First-principles data

At the B3LYP-D4/C-PCM with no outer waters level, [Al(C6H5O7)(OH)(H2O)2]− in water (octahedral, singlet, ligand bound by 1 alcohol OH and 2 carboxyl O, protonated at coordinated alcohol O; ligand, in any protonation state: citrate) shows a d_min(Al–O_carboxyl) of 1.886 Å, a maximum bond length d(Al–O) to the ligand's carboxyl oxygen of 1.908 Å, a bond length from Al to the ligand's alcohol OH of 1.944 Å, an Al–O distance to the hydroxido ligand of 1.782 Å, a shortest aluminum–water bond length of 1.967 Å and a d_max(Al–OH2) of 1.991 Å.